{"compound": "SnGeSe₂", "space_group": "Pmc2₁", "system": "Vac_Ge× center", "method": "r2SCAN+rVV10", "net moment change per monovacancy (ΔM_vac) [μB]": 0.00}
{"compound": "TiO2-II", "space_group": "Pbcn", "system": "neutral O vacancy", "method": "r²SCAN", "net moment change per monovacancy (ΔM_vac) [μB]": 1.94}
{"compound": "Hf₂TiC₃", "space_group": "P3̄m1", "system": "Vac_C× center", "method": "r²SCAN", "net moment change per monovacancy (ΔM_vac) [μB]": 0.00}
{"compound": "LuBiTe₃", "space_group": "R3m", "system": "Vac_Te× center", "method": "r2SCAN+rVV10", "net moment change per monovacancy (ΔM_vac) [μB]": 0.00}
{"compound": "Li₂MgSiO₄", "space_group": "Pc", "system": "Vac_Si× center", "method": "r²SCAN", "net moment change per monovacancy (ΔM_vac) [μB]": 0.00}
{"compound": "Cs₄RhO₅", "space_group": "I4", "system": "Vac_O× center", "method": "r²SCAN", "net moment change per monovacancy (ΔM_vac) [μB]": 0.00}
{"compound": "Ba₃Ga₂O₆", "space_group": "I4/mmm", "system": "Vac_O× center", "method": "r²SCAN", "net moment change per monovacancy (ΔM_vac) [μB]": 0.00}
{"compound": "Zn₂VO₄", "space_group": "Imma", "system": "Va_O× center", "method": "r²SCAN", "net moment change per monovacancy (ΔM_vac) [μB]": 1.98}
{"compound": "orthorhombic MgSiN₂", "space_group": "Pna2₁", "system": "Vac_Mg× center", "method": "r²SCAN", "net moment change per monovacancy (ΔM_vac) [μB]": 2}
{"compound": "Ba₄Cu₂Sc₂O₉", "space_group": "Pmmm", "system": "Vac_O× center", "method": "r²SCAN", "net moment change per monovacancy (ΔM_vac) [μB]": -0.03}
{"compound": "Pt₂Cu₅Ge", "space_group": "Pbam", "system": "Vac_Cu× center", "method": "r²SCAN", "net moment change per monovacancy (ΔM_vac) [μB]": 0.00}
{"compound": "MnFeTi₂O₆", "space_group": "P1", "system": "Vac_O× center", "method": "r²SCAN", "net moment change per monovacancy (ΔM_vac) [μB]": 0.00}